DFT results

When GaNiZn (space group #194) is calculated with r2SCAN, the B0 is 142 GPa. When AgAsIn2S2 (space group #119) is calculated with r2SCAN, the B0 is 58 GPa. When PbS6Ta3 (space group #193) is calculated with r2SCAN+rVV10, the B0 is 75 GPa. We ran r2SCAN+U on beta-LiO5PV and found that its B0 is 110 GPa.